First-principles data

Q: What does PET-MAD-S 1.6 (machine-learned potential) give for tetragonal Au4NBr [No. 119]?
A: The lowest optical phonon at the zone centre (negative if imaginary) is 38.90 cm⁻¹.

Task: estimate the rev-vdW-DF2 result for monoclinic TaPtS4 [No. 10] (remark: doubtful: it includes the strain energy of another functional's geometry).
Answer: energy of formation -0.7 eV per atom

Task: estimate the GFN1-xTB (tight binding) result for hexagonal ordered W0.5Mo0.5S2 [No. 187] (-1.5% equibiaxial strain in (0001)) (remark: doubtful: it relaxed to a cell whose proportions differ from the given one's by over 8%).
Answer: volume 17 Å³ per atom

Task: estimate the rev-vdW-DF2 result for cubic CuIn4GaS8 [No. 216] (+2% equibiaxial strain in (111)).
Answer: density of states within about 0.4 eV of the Fermi level 0.099 states/eV per atom